Computed values

According to HSE06, rhenium atom replacing tin in a free-standing 1T-SnS2 monolayer has a thermodynamically stable charge state with the Fermi level at mid-gap of 0.00 e, an upper end of the range of stable charges of 1 e and a most negative thermodynamically stable charge of -1 e. According to r2SCAN+rVV10, an adatom of In on free-standing monolayer 1T-PtS2 has a thermodynamically stable charge state with the Fermi level at mid-gap of 1 e.